DFT results

When a surface Cu atom (bonded to 9 Cu, and to O of the adsorbate; 0.1 Å above the adsorbate-free surface's top heavy atom; one of 2 alike) beside intact adsorbed Si(nPr)(OMe)3 on Cu(111) (clean surface) (coverage 0.67 per nm²) is calculated with r2SCAN+rVV10, the min. Cu-Cu bond distance is 2.53 Å, the largest bond length d(Cu–Cu) is 2.56 Å and the interatomic distance of the Cu-O bond (substrate to adsorbate) is 2.24 Å.